In3TiSn2O6 (space group C2/m) | DFT (PBEsol) | calculated band gap 0.00 eV
PtCd4 (space group Ccce), on the lattice of PtSn4 | DFT (PBEsol) | calculated band gap 0.00 eV
orthorhombic Lu$_2$O$_7$TaY (space group Cmcm), +2.25% biaxial strain parallel to (001), zero out-of-plane strain | DFT (r2SCAN) | calculated band gap 3.81 eV
monoclinic C$_4$H$_4$O$_2$ (space group P2$_1$), (001) in-plane biaxial strain of +2% | HSE06+D3 | calculated band gap 5.02 eV
monoclinic S$_2$Se$_2$SnZr (space group C2/m) | HSE06+D3(BJ) | calculated band gap 0.49 eV
TaMoRuIr5 (space group Pmm2, orthorhombic) | hybrid DFT (HSE06) | calculated band gap 0.00 eV
tetragonal Nb$_2$Si$_{10}$TaV$_2$ (space group I4/mmm), under 7.5 GPa | MS2 | calculated band gap 0.00 eV
monoclinic HgN$_3$ (space group P2$_1$/c), under 1.5 GPa | HSE06+D3 | calculated band gap 3.25 eV